DFT results

Formula, Symmetry, Theory, Refractive index n (λ → ∞), ion-clamped dielectric constant, Refractive index at a wavelength of 589 nm, Optical anisotropy Δn in the long-wavelength limit, 589 nm birefringence, Abbe number
monoclinic Ca2FeTaO6, P2_1/c, r²SCAN+U shifted to the HSE06 gap, 2.10, 4.41, 2.17, 0.011, 0.013, 22